First-principles data

PBE run on Ge2MoCrTe6, sheet, +2% uniaxial strain in its plane, at right angles to a shortest lattice vector, other dimensions held finished: average distance from each atom to its closest neighbor = 2.629 Å, separation of the outermost nuclei along the surface normal = 3.444 Å, shortest bond length from Cr to its first coordination sphere = 2.784 Å, first-shell Cr bond distance (max.) = 2.798 Å
PBE run on Mn3IrAl3Sn (P-6m2, No. 187), -1.6% biaxial strain in the (0001) plane finished: unit cell dimension a = 5.299 Å, unit cell dimension c = 4.604 Å, volumetric mass density = 8.257 g/cm^3, average distance from each atom to its closest neighbor = 2.617 Å, shortest bond length from Ir to its first coordination sphere = 2.650 Å, first-shell Ir bond distance (max.) = 2.759 Å